DFT results

1. cubic copper (Cu) [Fm-3m], vacancy-mediated Ti diffusion on the Cu sublattice, path: the lowest for long-range travel: RPBE migration energy ΔEm 0.59 eV
2. amorphous SiO2 with 4.1 OH per nm², reaction [CH3O3S]* + Hf(NMe2)4 → NMe2* + [CH3O3S]Hf(NMe2)3 (Hf(NMe2)4 = tetrakis(dimethylamido)hafnium) at a full inhibitor layer of methanesulfonic acid (bound by MeSO3H + OH* → CH3SO3* + H2O; 3.4 per nm²), 1.45 nm² cell: optB88-vdW//r²SCAN+rVV10 (remark: not checked against measurements; one patch of a glass that a learned potential made; the separated products may be too high; the slab has a lower form) reaction energy from the separated reactants to the separated products -0.53 eV
3. amorphous In-Ga-Zn oxide (In:Ga:Zn = 1:2:1), O atom (bonded to 1 Ga and 3 Zn; 3.54 Å from the defect) at an O vacancy holding one H (charge -1; as H on metal; the missing O was bonded to 1 In, 1 Ga and 1 Zn; nearest metals Ga at 1.7 Å, In at 2.1 Å, Zn at 2.5 Å, Ga at 2.9 Å and Ga at 3.1 Å): LAK on r²SCAN geometries (remark: such values missed their lab check; a learned potential made the glass; it may ionize in a larger cell; metals trap two of the electrons, and in HSE06 such forms are almost never as stable as charge +1) ¹⁷O quadrupole coupling C_Q (eQV_zz/h) -3.24 MHz
4. lone Cu adatom on the Ir-alloyed Mo(110) surface, with Ir in 25% of top-layer sites: r²SCAN+rVV10 (remark: this method missed its lab check on metal adatoms; the added element's arrangement is assumed) adsorption energy referenced to the isolated gas-phase atom (negative if bound) -3.816 eV
5. transition state 1 in the aqueous-phase Y–O scission of the Y2O3 model cluster YF2(H2O)-OY(OH)2(H2O) by HF, 3 further explicit waters, etchant at 1 mol/L, a path on which the metal first binds the new group; at this point: Y-F forms: B3LYP-D4/C-PCM interatomic distance r(Y-O) for the bond to the departing group 2.254 angstrom, magnitude of the imaginary vibrational frequency 111 1/cm, length of the forming Y–F bond 2.966 angstrom, ∠(incoming group···central atom–leaving group) 76 °
6. cubic gallium arsenide (GaAs) [F-43m], calcium replacing gallium at the intrinsic stacking fault on the (111) plane, -1 charge state, referenced to the corresponding bulk site on the energetically favored side of the polar fault: PBEsol on rescaled r²SCAN geometries (VASP) (remark: not checked against measurements; uncertain by about 0.005 eV from the potential step across the fault) E_site at d = 0.4 Å from the fault center (cation-face side, hexagonal layer) -0.164 eV, relative defect energy ΔE at a hexagonal (h) site 2.9 Å from the fault mid-plane towards the anion-polar face -0.065 eV
7. Si3≡Si• dangling bond near the HfSiO4/Si(001) interface, 0.6 Å into the Si from interface 1, the upper (001) face of Si against HfSiO4, total charge 0, reaction: Si• + H2O → Si-OH + H: r²SCAN + harmonic transition-state theory (remark: one path at one site in one model; the released atom ends up bonded, not free; an end point may not be fully relaxed; more than one step, with one saddle converged; the path dips below its end; the products have a lower arrangement; only H's modes are counted; no tunnelling; not checked against measurements) H/D KIE for the reverse step at 125 °C 1.8, H/D KIE for the reverse step at 400 °C 1.6
8. fluorinated wurtzite ZnO (10-10) surface with an F coverage of 11.9 nm⁻², ligand transfer F* + Zn(C2H5)2 → C2H5* + ZnF(C2H5), which hands C2H5 to a top Zn atom (originally bonded to 4 F and 1 O), surface unit cell of 1.34 nm²: rev-vdW-DF2//r²SCAN+rVV10 (remark: not checked against measurements; other bonds change too; the surface is metastable, as it has a lower form) reaction energy from the separated reactants to the separated products 0.19 eV, ΔE_rxn (separated reactants → adsorbed products, before desorption) -0.40 eV, product desorption energy 0.59 eV